Q: What does HSE06 give for an O vacancy near the interface of SiO2-on-Si(001) (structure model 2) (interface 1, depth 0.2 Å into a-SiO2, 2 silicon neighbors) (remark: one site in one model; one charge is only metastable; not converged with the cell's size; this method missed its lab check)?
A: The Et − Ev (+2/+1), Si is -0.23 eV, the distance of the (+2/+1) trap level below EC of Si is 1.35 eV, the thermodynamic charge-state transition energy (+2/+1) measured from the valence band top of amorphous SiO2 is 3.54 eV, the trap level (+2/+1) below EC of a-SiO2 is 3.94 eV, the Et − Ev (+2/0), Si is -1.12 eV and the distance of the (+2/0) trap level below EC of Si is 2.25 eV.